Simulation summary

tetragonal Cs₂BiH in I4mm, no. 107 / r2SCAN meta-GGA / cell volume per atom 50.6 Å^3/atom
hexagonal Rh₄SnTe₃ in P6₃/mmc, no. 194 / r2SCAN meta-GGA / cell volume per atom 19.7 Å^3/atom
monoclinic Sn₃Bi₂ in C2/c, no. 15 / r2SCAN+rVV10 / cell volume per atom 36.2 Å^3/atom
VCu2Zn in Imm2 / r2SCAN meta-GGA / cell volume per atom 12.4 Å^3/atom
LuCuMn2O4 in P-3m1 / r2SCAN+U / cell volume per atom 13.9 Å^3/atom
NbTe5 in Cmcm / r2SCAN+rVV10 / cell volume per atom 32.3 Å^3/atom
MnCo2Ir in P4/mmm / r2SCAN meta-GGA / cell volume per atom 12.7 Å^3/atom
triclinic Pb₂TiO₅ in P1, no. 1 / r2SCAN+rVV10 / cell volume per atom 13.0 Å^3/atom
tetragonal Fe₂PdS₄ in P4̄m2, no. 115 / r2SCAN+rVV10 / cell volume per atom 17.2 Å^3/atom
monoclinic Cu₂RhO₂F in C2/m, no. 12 / r2SCAN meta-GGA / cell volume per atom 12.2 Å^3/atom
cubic V₃Mn₄Ga in Im3̄m, no. 229 / DFT (PBEsol) / cell volume per atom 11.6 Å^3/atom
rhombohedral Ca₄P₂Se in R3̄m, no. 166 / r2SCAN meta-GGA / cell volume per atom 27.5 Å^3/atom
orthorhombic La₈Fe₄Ti₄GeAsP₂N₁₂ in Pmm2, no. 25 / r2SCAN meta-GGA / cell volume per atom 15.8 Å^3/atom
triclinic SrCu₄O₃ in P1̄, no. 2 / r2SCAN meta-GGA / cell volume per atom 13.8 Å^3/atom
monoclinic Hf₂Ni₅N in Pm, no. 6 / r2SCAN meta-GGA / cell volume per atom 12.0 Å^3/atom
trigonal MgAlNbWN₄ in P3m1, no. 156 / r2SCAN meta-GGA / cell volume per atom 10.2 Å^3/atom